DFT results

Compound, Symmetry, System, Method, Remark, Result, experiment
CrOCl, No. 59, "2D sheet, layer count 1", LDA+U, -, electron affinity (EA) 5.29 eV, -
CaF2-type CoSi₂, -, -, WC, -, density of electronic states g(E) within roughly 0.2 eV on either side of the Fermi level 0.350 states/eV per atom; mean carrier speed at the Fermi energy 7.352 10⁵ m/s, -
NiPt₂(0001), No. 164, t_film = 6.5 Å, DFT-LDA, -, density of electronic states g(E) within roughly 0.2 eV on either side of the Fermi level 1.628 states/eV per atom; spin polarisation in the vicinity of the Fermi level -70.16 %; highest spin magnetic moment among all atomic sites 0.966 μB, -
Zr₃Rb₂OF₁₂, No. 166, "rubidium-site cesium (site 3 of 3), 1 out of 4", GGA-PBE, -, theoretical max. energy gap near EF 5.688 eV; theoretical energy gap between occupied and unoccupied states 5.688 eV, -
Ga₂AlInPAs₃, No. 6, -, PBE+D3(BJ), -, volume per atom 23.6 Å3/atom, -
ordered AlAs₀.₅Sb₀.₅, No. 3, "aluminum-site tin (site 2 of 2), 1 out of 12", DFT-LDA, -, theoretical max. energy gap near EF 0.638 eV; theoretical energy gap between occupied and unoccupied states 0.000 eV, -
alpha-cristobalite SiO₂(001), -, t_film = 8.8 Å, HSE, -, electron affinity (EA) 4.02 eV, SiO2 (phase not stated): electron affinity = 0.9 eV
Ge3Si3N8, Cc, "In substituting for Ge (site 2 of 3), 1 in 6", AM05, doubtful: it includes the strain energy of another functional's geometry, substitution energy 2.99 eV, -
orthorhombic BaGeO₃(001), -, t_film = 19.3 Å, LAK, -, ionization potential (IP) 5.48 eV, -
Rh₄Ru₃, No. 12, -, PET-OMAD-S (machine-learned potential), -, volume per atom 13.4 Å3/atom, -
WTe₂, -, "tellurium-site bromine (site 1 of 2) in a sheet, 12.5% Br substitution", GGA-PBEsol, doubtful, WF 4.49 eV, -
ordered GaP₀.₅Sb₀.₅, No. 115, -, r²SCAN+D3(BJ), -, theoretical E_gap 0.49 eV, -